When Ti2AlC MAX phase (P63/mmc) (+3% biaxial strain in the (10-10) plane) is calculated with optPBE-vdW, the mean atomic volume is 14.8 A^3/atom.